Formula  Space group  Method  Magnetic moment [μB/atom]
Ce2MoO6  I-42m, No. 121  DFT (PBEsol)  0.2
CuP2MoSe6  C2/c, No. 15  optPBE-vdW  0.3
TiAg  Pm-3m, No. 221  r2SCAN-L  0.5
Mn2CoAl3  P4/mmm, No. 123  DFT (PBEsol)  0.8